crystal, system, functional, remark, result
gas-phase reaction BH2(NEtMe) → BH + HNEtMe, -, CCSD(T)//PBE0-D3(BJ), not checked against measurements, ΔrH(298 K) 490.4 kJ mol⁻¹
gas-phase reaction Al(CH3)Br2 → AlBr2 + CH3, -, r2SCAN+rVV10//PBE0-D3(BJ), not checked against measurements, "heat of reaction, ΔH, at 298 K 316.3 kJ mol⁻¹"
gas-phase reaction MeCpH → cyclo[C(CH2)CHCHCHCH] + H2, MeCpH: 1-methylcyclopentadiene, r2SCAN+rVV10//PBE0-D3(BJ), not checked against measurements, "heat of reaction, ΔH, at 298 K 121.7 kJ mol⁻¹"
gas-phase reaction PF3 → PF2 + F, -, RPBE//PBE0-D3(BJ), -, "heat of reaction, ΔH, at 298 K 515.3 kJ mol⁻¹"
gas-phase reaction Mo(NtBu)2(StBu)2 → Mo(NtBu)2(SH)(StBu) + Me2C=CH2, -, r2SCAN-D4//PBE0-D3(BJ), not checked against measurements, ΔrH(298 K) 80.3 kJ mol⁻¹
gas-phase reaction TeH(SH) → Te + H2S, -, ωB97M-V//PBE0-D3(BJ), not checked against measurements; spin-orbit coupling is treated only roughly, ΔrH(298 K) 101.4 kJ mol⁻¹; Gibbs free energy of reaction at 298 K and 1 bar 71 kJ mol⁻¹; Gibbs free energy of reaction at 500 K and 1 bar 50 kJ mol⁻¹; Gibbs free energy of reaction at 700 K and 1 bar 30 kJ mol⁻¹
the gas-phase reaction WOBr4 → WBr4 + O, -, rev-vdW-DF2//PBE0-D3(BJ), not checked against measurements, "heat of reaction, ΔH, at 298 K 646.8 kJ mol⁻¹"
vapor-phase conversion of SnCl₂ and Al(CH₃)₃ into Sn(CH₃)Cl and Al(CH₃)₂Cl by exchange of ligands, -, PW6B95-D3(BJ)//ωB97X-D3(BJ), not checked against measurements, reaction enthalpy ΔHr (298 K) -12.5 kJ mol⁻¹
the gas-phase reaction Si(NMe2)3(StBu) → Si(NMe2)3(SH) + Me2C=CH2, -, ωB97M-V//PBE0-D3(BJ), not checked against measurements, ΔrH(298 K) 66.6 kJ mol⁻¹; Gibbs free energy of reaction at 298 K and 1 bar 6 kJ mol⁻¹; Gibbs free energy of reaction at 500 K and 1 bar -37 kJ mol⁻¹; Gibbs free energy of reaction at 700 K and 1 bar -78 kJ mol⁻¹
gas-phase reaction Al(CH3CH(CH3)O)I2 → Al(CH3CH(CH3)O)I + I, -, optB88-vdW//PBE0-D3(BJ), not checked against measurements, "heat of reaction, ΔH, at 298 K 311.2 kJ mol⁻¹"
the gas-phase reaction MoCp(CO)2(NO) → MoCp(CO)(NO) + CO, -, ωB97M(2)//PBE0-D3(BJ), the same calculation in ωB97M-V missed its lab check; a ground state's spin is unsure, "heat of reaction, ΔH, at 298 K 211.4 kJ mol⁻¹"
gas-phase reaction cyclo[C(CCH)CHCHCHCHCH] → cyclo[C(CCH)CHCHCCHCH] + H, -, RPBE//PBE0-D3(BJ), not checked against measurements, "heat of reaction, ΔH, at 298 K 443.0 kJ mol⁻¹"
gas-phase reaction WOI4 → WI4 + O, -, ωB97M-V//PBE0-D3(BJ), "not checked against measurements; unsure, as CCSD(T) disagrees", "heat of reaction, ΔH, at 298 K 517.1 kJ mol⁻¹"
vapor-phase conversion of IrCl(CO)₃ and BH₃ into IrH(CO)₃ and BH₂Cl by exchange of ligands, -, PW6B95-D3(BJ)//ωB97X-D3(BJ), not checked against measurements, reaction enthalpy ΔHr (298 K) -31.8 kJ mol⁻¹
vapor-phase conversion of Al(CH₃)₂Cl and AlI₃ into Al(CH₃)ClI and Al(CH₃)I₂ by exchange of ligands, -, CCSD(T)//ωB97X-D3(BJ), not checked against measurements, reaction enthalpy ΔHr (298 K) -12.2 kJ mol⁻¹
gas-phase reaction MoCl5 + Si(OH)(OSiH3)3 → Mo(OH)Cl4 + SiCl(OSiH3)3, second reactant: a molecular model of a lone silanol; surface modeled: silica, CCSD(T)//ωB97X-D3(BJ), not checked against measurements, reaction enthalpy ΔHr (298 K) 11.0 kJ mol⁻¹
gas-phase reaction SbH2(OiPr) → SbH + iPrOH, -, PBE0-D3(BJ), not checked against measurements, "ΔrH(298 K) 91.9 kJ mol⁻¹; ΔS(298 K, 1 bar) for the reaction 145 J/(mol K)"
the gas-phase reaction CuEt → CuH + C2H4, -, ωB97M-V//PBE0-D3(BJ), not checked against measurements, ΔrH(298 K) 95.9 kJ mol⁻¹; Gibbs free energy of reaction at 298 K and 1 bar 58 kJ mol⁻¹; Gibbs free energy of reaction at 500 K and 1 bar 32 kJ mol⁻¹; Gibbs free energy of reaction at 700 K and 1 bar 6 kJ mol⁻¹
gas-phase reaction cyclo[C(CH2CH3)(SiCl3)CHCHCHCH] → EtCp + SiCl3, -, r2SCAN+rVV10//PBE0-D3(BJ), not checked against measurements, "heat of reaction, ΔH, at 298 K 266.8 kJ mol⁻¹"
gas-phase reaction Ru(CO)4 → Ru(CO)3 + CO, -, r2SCAN-D4//PBE0-D3(BJ), not checked against measurements, "heat of reaction, ΔH, at 298 K 184.9 kJ mol⁻¹"
gas-phase reaction SiBr3Cl → SiBr3 + Cl, -, rev-vdW-DF2//PBE0-D3(BJ), not checked against measurements, "heat of reaction, ΔH, at 298 K 416.6 kJ mol⁻¹"
the gas-phase reaction CH3C(CH2)NC(CH3)NC(CH3)CH3 → CH3C(CH2)NCCH3 + CH3C(CH3)N, -, ωB97M-V//PBE0-D3(BJ), not checked against measurements, "heat of reaction, ΔH, at 298 K 334.8 kJ mol⁻¹"
gas-phase reaction CH3CH(CH3)NCCH2 → CH3CHCH3 + CH2CN, -, CCSD(T)//PBE0-D3(BJ), not checked against measurements, "heat of reaction, ΔH, at 298 K 222.5 kJ mol⁻¹"
gas-phase reaction IrF6 + NH3 → IrF5(NH2) + HF, -, r2SCAN-D4//PBE0-D3(BJ), not checked against measurements; a ground state's spin is unsure, ΔrH(298 K) -49.7 kJ mol⁻¹